First-principles data

crystal	symmetry	case	functional	remark	result	experimental value
Be2PN3	Cmc21	-	MVS	-	directionally averaged hole effective mass (harmonic mean) 0.940 mₑ	-
Au₂GaMn	Fm3̄m	-	r2SCAN meta-GGA	-	bulk modulus B_0 120 GPa	-
InPd₃Sn₂	P6̄m2	under an applied pressure of 4 GPa	r2SCAN meta-GGA	-	relative volume change -3.196 %	-
AgSb₂Se₄	R3̄m	-	DFT-LDA	-	theoretical E_g 0.00 eV	-
CrBiTe2	R-3m	-	SevenNet-l3i5 (machine-learned potential)	-	Voigt–Reuss–Hill shear modulus 6.40 GPa; Young's modulus (Voigt–Reuss–Hill average) 18.35 GPa; elastic stiffness constant C11 51.32 GPa; elastic stiffness constant C12 36.19 GPa; elastic stiffness constant C13 33.15 GPa; elastic stiffness constant C33 134.3 GPa	-
Ge₃MnRu₄	I4/mmm	-	vdW-DF-C09	doubtful: it includes the strain energy of another functional's geometry	formation energy -0.17 eV/atom	-
Al₁₀TiW	P312	+0.5% isotropic strain within the (0001) plane	SCAN+rVV10	doubtful	total magnetic moment per atom 0.11 μB per atom	-
MoV₉W	Cm	under an applied pressure of 4.5 GPa	r2SCAN meta-GGA	-	DOS near E_F (about ±0.4 eV) 1.290 states/eV per atom	-
Ge₂Ir₇Si₂	P3m1	-	DFT-LDA	-	DOS near E_F (about ±0.4 eV) 0.573 states/eV per atom	-
AgAl₄CoNiPt	Pmmm	-	rMS-RPBEl	-	total magnetic moment per atom 0.14 μB per atom	-
rock-salt InSe	Fm-3m	-	DFT-LDA	-	formation energy -0.47 eV/atom	InSe (phase not stated): formation enthalpy = -28 kcal/mol (298 K)
Pd3Mg	I4/mmm	-	r2SCAN meta-GGA	-	formation energy -0.47 eV/atom	-
Fe₃Pd	P2/m	-	LDA (VWN)	-	total magnetic moment per atom 2.07 μB per atom	-
ClCsGeO₆	P312	under uniaxial strain of -0.8% in the [112̄0] direction	DFT (PBEsol)	-	volume 14.6 Å^3/atom	-
Fe₆InSb	P4/mmm	+3.6% isotropic strain within the (001) plane	DFT (PBEsol)	-	total magnetic moment per atom 1.69 μB per atom	-
AuBr₂ClK₂Rb₂	P2/m	+2.4% isotropic strain within the (001) plane	r2SCAN meta-GGA	-	E_strained − E_unstrained 2.273 meV/atom; average in-plane normal stress (+ tensile, − compressive) 0.416 GPa	-
MgCN2	I-42d	-	DFT-LDA	-	formation energy -0.68 eV/atom	MgCN2 (R-3m): formation enthalpy = -0.661 eV/atom (298 K)
C₁₀H₈As₃O₆Nb	C2	-	r2SCAN+D3(BJ)	-	volume 13.5 Å^3/atom	-
Cu₂Fe₃	R3̄m	-	MACE-MPA-0 (machine-learned potential)	not the ground state	bulk modulus B_0 115 GPa	-
Cs2La2Bi2S	I4/mmm	-	HSE06 hybrid DFT	-	theoretical E_g 0.00 eV	-
Au2GaSn2	Cmc21	+2.4% uniaxial strain along [010], other dimensions held	DFT-LDA	-	DOS near E_F (about ±0.2 eV) 0.261 states/eV per atom	-
Fe₃Mn	Pmmn	-	MEAM (force field)	-	volume 11.9 Å^3/atom	-
C₂FeSc	Amm2	using the ErFeC₂ cell parameters	DFT (PBEsol)	-	DOS near E_F (about ±0.2 eV) 0.610 states/eV per atom; mean Fermi velocity ⟨v_F⟩ 2.110 10⁵ m/s; near-E_F spin polarization -9.11 %; Voigt–Reuss–Hill shear modulus 56.02 GPa; Young's modulus (Voigt–Reuss–Hill average) 145.4 GPa; highest spin moment of any atom 0.641 μB	-
Al₂B₆Cd	P6/mmm	-	SCAN	-	DOS near E_F (about ±0.2 eV) 0.111 states/eV per atom	-